- CrB-type manganese monoboride(001) slab, 13.2 Å film: r2SCAN+rVV10 WF 4.61 eV
- Y2Rh3Au in R-3m, Cd substituting for Au, 1 in 4: HISS electronic DOS in a window of about ±0.4 eV centered on the Fermi energy 0.575 states/eV per atom
- Ta2NbP, (010) slab, about 14 Å thick (on the ordered crystal's own axes): GGA-PBEsol cell parameter a 3.402 Å, cell parameter along the b axis 7.907 Å, mean distance to the closest neighbouring atom 2.530 Å, thickness t measured between outermost atomic centres 12.87 Å
- monoclinic Hf2Ti2P5 in C2/m, monoclinic: TPSS ΔEf -1.01 eV/atom
- hexagonal RuI3 (ruthenium(III) iodide) in P6_3/mcm, hexagonal, neutral I self-interstitial, 24-atom cell: GAM (remark: doubtful: the cells may differ in a second way, such as a distortion that only some of them made, so their differences needn't come from the stated change) electronic DOS in a window of about ±0.4 eV centered on the Fermi energy 0.549 states/eV per atom
- monoclinic Ag9Ge2O8I in C2/m, monoclinic, Cl on the O site (site 3 of 3), 1 in 16: r²SCAN cell parameter a 18.14 Å, cell parameter along the b axis 6.712 Å, lattice parameter c 5.790 Å, average nearest-neighbor distance at the doped site 2.299 Å, change in average atomic volume 2.065 %
- monoclinic AgGa4Al3 in C2/m, monoclinic: r²SCAN minimum interatomic distance 2.669 Å
- KBiO2 in C2/c: TPSS computed Eg 2.01 eV
- triclinic TaGaOBr2Cl2 in P1, triclinic: rev-vdW-DF2 cell volume per atom 24.7 Å3/atom
- elpasolite K2NaCrF6(110) slab, 5.8 Å film: HSE surface energy per unit area 0.46 J m-2
- triclinic Hf3Sn2Se5Te5 in P1, triclinic: HSEsol electronic DOS in a window of about ±0.4 eV centered on the Fermi energy 0.111 states/eV per atom
- Zr2NbSe6 in C2/m: rVV10 (remark: without LO-TO splitting) highest optical phonon frequency at Γ 252 cm⁻¹
- tetragonal FeGa3 (iron trigallide) in P4_2/mnm, tetragonal, Sc on the Ga site (2-fold site), 1 in 24: DD-RSH-CAM computed largest gap near EF 0.556 eV, computed energy separation between the highest filled and lowest empty states 0.556 eV
- orthorhombic CsBr3 (cesium tribromide) in Pnma, orthorhombic, (010) surface, 9.8 Å film: r²SCAN surface energy per unit area 0.08 J m-2
- tetragonal Ba2MgAl3Ge4 in P-4m2, tetragonal: r²SCAN electronic DOS in a window of about ±0.4 eV centered on the Fermi energy 0.261 states/eV per atom
- Ti4WAl2C3 in R3m, neutral Ti vacancy (site 3 of 4), 40-atom cell, from the pure elements: HSE (remark: doubtful: it includes the strain energy of another functional's geometry) formation enthalpy 6.13 eV
- orthorhombic Sc2Co3Au4 in Fmmm, orthorhombic: BEEF-vdW magnetic moment per atom 0.38 μ_B/atom
- Zr4N5 in C2/m, (001) surface, 20.4 Å film: r2SCAN+rVV10 surface energy per unit area 1.64 J m-2
- tetragonal HfZr4C5 in I4/mmm, tetragonal, neutral C self-interstitial, 50-atom cell: GGA-PBEsol max. displacement of host atoms 0.349 Å
- Y2CuGe6 in Amm2, (010) surface, 6.0 Å film: GGA-PBEsol mean distance to the closest neighbouring atom 2.549 Å, slab thickness d between the centres of the outermost atoms 4.377 Å, minimum interatomic distance 2.327 Å
- hexagonal In2TaNbN4 in P-6m2, hexagonal, neutral interstitial C atom, 32-atom cell, from the pure elements: GGA-PBEsol formation enthalpy 3.73 eV
- Mg3Y3Pt2Al in P-62m: GGA-PBEsol electronic DOS in a window of about ±0.2 eV centered on the Fermi energy 0.712 states/eV per atom, modulus of rigidity (Hill average) 29.79 GPa, polycrystalline Young's modulus (Hill) 79.42 GPa, elastic modulus C11 109.2 GPa, elastic modulus C12 57.80 GPa, elastic modulus C13 70.05 GPa
- tetragonal Sr2FeAlO6 in P4/mmm, tetragonal, neutral Al vacancy, 40-atom cell, from the pure elements: GGA-PBEsol formation enthalpy 11.89 eV
- rhombohedral HfZr2MoC4 in R3m, rhombohedral, neutral antisite Hf on the Zr sublattice (site 1 of 2), 32-atom cell: r²SCAN electronic DOS in a window of about ±0.4 eV centered on the Fermi energy 0.229 states/eV per atom